Calculations on XeF2 on the bare tungsten (110) surface (coverage 0.88 per nm², reacted: split into Xe (on W) and 2 × F (on W), 2 Xe-F bonds opened) with r2SCAN+rVV10 yield a nonlocal vdW term of the adsorption energy of -0.34 eV.
Calculations on XeF2 adsorbed on the Mo(110)(2×1)-O surface with O in threefold hollows at 1/2 ML (coverage 0.89 per nm², reacted: split into Xe (unbound) and 2 × F (on Mo), 2 Xe-F bonds opened) with r2SCAN+rVV10 yield a nonlocal vdW term of the adsorption energy of -0.36 eV.
With r2SCAN+rVV10, we obtain for atomic H on clean non-crystalline Al2O3 (coverage of 0.90 × 10¹⁴ cm⁻²) (remark: a self-trapped state could be lower; the gap nearly closes, so it's sensitive to the cell and method; one small patch, and a learned potential made the glass) a nonlocal vdW term of the adsorption energy of -0.11 eV, a ΔZPE of adsorption of 0.30 eV and a maximum harmonic frequency of the adsorbate of 3735 cm⁻¹.
Calculations on Si2H6 on the bare iridium (111) surface (coverage 0.98 per nm², reacted: split into Si2H2 (on Ir) and 4 × H (on Ir), 4 Si-H bonds opened) with r2SCAN+rVV10 yield a nonlocal vdW term of the adsorption energy of -0.57 eV.
Calculations on acetic acid adsorbed on bare wurtzite ZnO(10-10) (coverage 0.75 per nm², reacted: split into C2H3O2 (on Zn) and H (on O), 1 O-H bond opened) with r2SCAN+rVV10 yield a nonlocal vdW term of the adsorption energy of -0.22 eV.
With r2SCAN+rVV10, we obtain for SiH2I2 adsorbed on bare Ru(0001) (coverage 0.99 per nm², reacted: split into Si (on Ru), 2 × H (on Ru) and 2 × I (on Ru), 2 Si-H and 2 I-Si bonds opened) a nonlocal vdW term of the adsorption energy of -0.86 eV.
Calculations on ClF3 adsorbed on bare Si(100), with buckled dimers (p(2×2)) (coverage 0.85 per nm², reacted: split into Cl (on Si) and 3 × F (on Si), 3 Cl-F bonds opened) with r2SCAN+rVV10 yield a nonlocal vdW term of the adsorption energy of -0.13 eV.
Calculations on CF2 adsorbed on fluorinated bixbyite In2O3(111), with 3.4 bridging F per nm² (coverage 0.56 per nm², intact) with r2SCAN+rVV10 (remark: electrons probably enter the slab's conduction band, so it's sensitive to the cell and method; at best metastable, as a reacted form is lower in r2SCAN+rVV10; a bond of the surface opens) yield a nonlocal vdW term of the adsorption energy of -0.22 eV, a ΔZPE of adsorption of 0.14 eV and a maximum harmonic frequency of the adsorbate of 1281 cm⁻¹.